Computed values

1. BeAl2Si34C36 (space group Cm), start: r²SCAN: GW (G₀W₀@r²SCAN) calculated E_gap 3.20 eV
2. BeGa2Te4 (space group #82): DD-r²SCANH with spin-orbit coupling calculated E_gap 1.42 eV
3. MgMoN2 (space group P-6m2): HSE calculated E_gap 1.12 eV
4. Nb5Ge3B (space group #62): r²SCAN calculated E_gap 0.00 eV
5. Gd2Ti2O7 (space group Fd-3m): HSE calculated E_gap 4.47 eV [lab value: band gap = 3.5 eV (cubic pyrochlore)]
6. Sr3PdO4 (space group #47): r²SCAN calculated E_gap 0.49 eV
7. Cd4Nb2O9 (space group #165): HSE calculated E_gap 3.87 eV
8. VO(NO3)3 (space group #14): HSE calculated E_gap 4.77 eV
9. α-AgSO4 (space group #15): HSE calculated E_gap 1.90 eV
10. Bi7Cu8TcO8Se8 (space group #99): r²SCAN calculated E_gap 0.46 eV
11. CsRaBiTeO6 (space group #131): an optimally tuned hybrid with spin-orbit coupling calculated E_gap 2.29 eV
12. NiAs2O4 (space group #135): r²SCAN+U calculated E_gap 3.17 eV
13. Cd3(BO3)2 (space group #167): HSE calculated E_gap 3.30 eV
14. LiVO2(OH)2 (space group #4): r²SCAN calculated E_gap 3.83 eV
15. CaAlTaO5 (space group #14): HSE calculated E_gap 5.58 eV
16. Mg12TeS11 (space group #11): an optimally tuned hybrid with spin-orbit coupling calculated E_gap 2.29 eV
17. Cs2TeCl2F4 (space group #2): r²SCAN calculated E_gap 4.35 eV
18. BaTe (space group #166), start: r²SCAN: GW (G₀W₀@r²SCAN) calculated E_gap 2.75 eV
19. Nb2O5 (space group P4/n): r²SCAN calculated E_gap 2.98 eV [lab value: Nb2O5 (phase not stated): band gap = 3.4 eV (n-type)]
20. Mg4P2IBr (space group #121): r²SCAN+rVV10 calculated E_gap 2.05 eV
21. Hf29TiO32N18 (space group Cm): HSE calculated E_gap 1.34 eV
22. LaNb3O9 (space group #176): HSE calculated E_gap 5.06 eV [lab value: LaNb3O9 (perovskite): band gap = 3.22 eV]
23. V17SiO45 (space group #8): r²SCAN+U calculated E_gap 1.48 eV
24. LaBi3S6 (space group #11): HSE calculated E_gap 2.01 eV
25. CsRb2K(TeO3)2 (space group P-3): HSE calculated E_gap 4.85 eV
26. Ba4LaAsS4 (space group #87): HSE calculated E_gap 1.51 eV
27. W2Mo7Se4S62 (space group #5): HSE06+D3 calculated E_gap 2.37 eV
28. SiTeSe (space group #12): HSE calculated E_gap 1.50 eV
29. Si8O17 (space group #44): HSE calculated E_gap 3.45 eV
30. NaReN2 (space group P-6m2): HSE calculated E_gap 0.69 eV
31. MgCoAlO4 (space group #74): HSE calculated E_gap 4.29 eV
32. Na23In(CN2)12 (space group Cm): HSE calculated E_gap 3.73 eV